Calculated properties

Task: estimate the GW (G₀W₀@PBE) result for YGaAl2N4 in P-42m.
Answer: theoretical band gap 2.9 eV

Task: estimate the DFT-LDA result for CuScO2 in R3m (on the lattice of CuGaO2).
Answer: theoretical band gap 0.0 eV
In the lab, unstrained CuScO2 (phase not stated) shows a band gap of 3.5 eV.